Calculated properties

formula  symmetry  system  theory  remark  result
2H-MoTe2  P63/mmc  vanadium (V, which isn't a vacancy) on Mo's site  r²SCAN+rVV10 with HSE06 band edges  this method missed its lab check on levels  zero-phonon line energy E_ZPL for capture of an electron by the defect with charge 0 0.83 eV; relaxation energy E_rel (electron capture, initial charge 0) 0.04 eV; emission FWHM at room temperature for electron capture in charge state 0 0.11 eV
gallium phosphide  -  substitutional Rh impurity at the Ga site (RhGa)  r²SCAN with HSE06 band edges  -  E_ZPL (hole capture, initial charge -1) 1.28 eV; relaxation energy E_rel (hole capture, initial charge -1) 0.16 eV; mean phonon energy ħω for hole capture at q = -1 30 meV; S (Huang–Rhys, lower bound) for h⁺ capture at q = -1 5.4; classical NMP hole-capture barrier (initial charge state -1) 1.95 eV; emission FWHM at room temperature for hole capture in charge state -1 0.23 eV